First-principles data

aqueous-phase rupture of the Ge–Si linkage in GeH(SiH₃)₂-SiH₃, a cluster mimicking SiGe, by OH⁻ in the presence of N(CH₃)₄⁺, 3 additional explicit water molecules, 1 M preassociated etchant, alternative associative pathway, not the lowest path found by LC-ωPBE-D3(BJ)/SMD//B3LYP-D4 (remark: this method missed its lab check; the vibrations don't confirm a saddle; ωB97M-V's barriers for Ge and SiGe are far above those from measured etch rates) => Δ‡G at 25 °C (greatest increase from the reactants or any preceding local minimum) 127.9 kJ mol⁻¹
OH⁻ attack on a Ge(OH)-OGeOH cluster representing GeO with Ge–O bond rupture in aqueous medium, 3 extra explicit H2O, [etchant] = 1 M, associative pathway by ωB97M-V/C-PCM//B3LYP-D4 (remark: this method missed its lab check) => Δ‡G at 25 °C (greatest increase from the reactants or any preceding local minimum) 76.4 kJ mol⁻¹, decadic logarithm of the Eyring–Polanyi rate per bond in s⁻¹ at 25 °C with etchant at 1 mol dm⁻³ -0.6
oxidation of the Ge-Ge bond in the GeH₂(OH)-GeH₃ cluster (a model for germanium) by H₂O₂ in the presence of NH₃ in aqueous medium, 3 explicit H2O added, c(etchant) = 1 mol/L, etchant parts already associated, alternative path other than the lowest, multistep oxidation by LC-ωPBE-D3(BJ)/SMD//B3LYP-D4 (remark: this method missed its lab check; ωB97M-V's barriers for Ge and SiGe are far above those from measured etch rates) => Δ‡G at 25 °C (greatest increase from the reactants or any preceding local minimum) 144.4 kJ mol⁻¹
aqueous oxidation of the Si-Si bond of SiH(OH)-SiH2 in the ring SiH(OH)(SiH2)5 (a cluster model of amorphous silicon) by HO2⁻, stepwise oxidative pathway, 1 M etchant, 3 added explicit waters by PBE0-D3(BJ)/SMD//B3LYP-D4 (remark: this method missed its lab check) => Δ‡G at 25 °C (greatest increase from the reactants or any preceding local minimum) 41.4 kJ mol⁻¹, decadic logarithm of the Eyring–Polanyi rate per bond in s⁻¹ at 25 °C with etchant at 1 mol dm⁻³ 5.5